DFT results

Formula, Case, Functional, Remark, Spin density integrated over the atom's Voronoi cell [electrons]
Si, "Se_{Si}–Vac_{Si} complex, charge -1, spin 1/2, about Cs symmetry, nucleus: Si with 3 Si at 2.36 to 2.43 Å, with the most spin, mean of 2 alike", DD-PBE0 on HSE06 geometries, sensitive to the k-mesh, 0.224